Task: estimate the the study of a defect (r²SCAN, against HSE06's band edges) result for the Co_i defect in lanthanum gallium garnet (La3Ga5O12) (No. 230).
Answer: defect formation energy at mid-gap under the most favorable growth conditions 1.83 eV and interstitial formation energy at mid-gap (elemental reference) 1.83 eV

Q: What does the study of a defect (r²SCAN+rVV10, against HSE06's band edges, with one trapped carrier's self-interaction removed) give for the As_Se defect in NaDySe2 (No. 166)?
A: The defect formation energy at mid-gap under the most favorable growth conditions is 0.86 eV.

Task: estimate the the study of a defect (r²SCAN+rVV10, against HSE06's band edges) result for the Li_i defect in α-diarsenic tritelluride.
Answer: defect formation energy at mid-gap under the most favorable growth conditions 0.56 eV and interstitial formation energy at mid-gap (elemental reference) -1.20 eV

Task: estimate the the study of a defect (r²SCAN, against HSE06's band edges, with one trapped carrier's self-interaction removed) result for the Ag_i defect in ZrSn2O6 (No. 162).
Answer: defect formation energy at mid-gap under the most favorable growth conditions 2.45 eV and interstitial formation energy at mid-gap (elemental reference) 2.45 eV

Q: What does the study of a defect (r²SCAN, against HSE06's band edges) give for the H_i defect in Cu2ZnSnSe2S2 (No. 42)?
A: The defect formation energy at mid-gap under the most favorable growth conditions is 1.45 eV.

Q: What does the study of a defect (r²SCAN, against HSE06's band edges) give for the Te_i defect in bixbyite diindium trioxide?
A: The defect formation energy at mid-gap under the most favorable growth conditions is 2.82 eV and the interstitial formation energy at mid-gap (elemental reference) is 2.82 eV.

Task: estimate the the study of a defect (r²SCAN, against HSE06's band edges, with one trapped carrier's self-interaction removed) result for Sc on Zr's site in Zr2TiO6 (P42/mnm).
Answer: defect formation energy at mid-gap under the most favorable growth conditions -0.15 eV

Q: What does the study of a defect (r²SCAN, against HSE06's band edges, with one trapped carrier's self-interaction removed) give for the Va_O defect in orthorhombic perovskite barium metatitanate?
A: The defect formation energy at mid-gap under the most favorable growth conditions is -2.63 eV.

Q: What does the study of a defect (r²SCAN, against HSE06's band edges) give for interstitial Na in Cu2In2SeS3 (C2)?
A: The defect formation energy at mid-gap under the most favorable growth conditions is 1.65 eV and the interstitial formation energy at mid-gap (elemental reference) is -0.21 eV.

Q: What does the study of a defect (r²SCAN, against HSE06's band edges, with one trapped carrier's self-interaction removed) give for interstitial Mg in MgF2 (Pbcn)?
A: The defect formation energy at mid-gap under the most favorable growth conditions is -1.77 eV and the interstitial formation energy at mid-gap (elemental reference) is -1.77 eV.

Task: estimate the the study of a defect (r²SCAN, against HSE06's band edges) result for the Al_i defect in MgBeSn2P4 (No. 82).
Answer: defect formation energy at mid-gap under the most favorable growth conditions 3.46 eV and interstitial formation energy at mid-gap (elemental reference) 2.19 eV

Task: estimate the the study of a defect (r²SCAN, against HSE06's band edges, with one trapped carrier's self-interaction removed) result for the Zr_Te defect in BaTe2O6 (No. 63).
Answer: defect formation energy at mid-gap under the most favorable growth conditions 1.21 eV and mid-gap defect formation energy minimised over sites and allowed chemical potentials 1.21 eV

Task: estimate the the study of a defect (r²SCAN+rVV10, against HSE06's band edges) result for the Ge_Te defect in Cd3ZnTe4 (No. 121).
Answer: defect formation energy at mid-gap under the most favorable growth conditions 1.98 eV and mid-gap defect formation energy minimised over sites and allowed chemical potentials 1.98 eV

Q: What does the study of a defect (r²SCAN, against HSE06's band edges) give for the Ni_i defect in BaSi4O9 (No. 150)?
A: The defect formation energy at mid-gap under the most favorable growth conditions is 2.75 eV and the interstitial formation energy at mid-gap (elemental reference) is 2.75 eV.

Task: estimate the the study of a defect (r²SCAN+rVV10, against HSE06's band edges) result for the Tl_Zn defect in Zn5Te4Se (No. 156).
Answer: defect formation energy at mid-gap under the most favorable growth conditions 0.70 eV

Q: What does the study of a defect (r²SCAN+rVV10, against HSE06's band edges) give for the Ca_In defect in In4As3P (No. 25)?
A: The defect formation energy at mid-gap under the most favorable growth conditions is 1.66 eV and the mid-gap defect formation energy minimised over sites and allowed chemical potentials is 1.66 eV.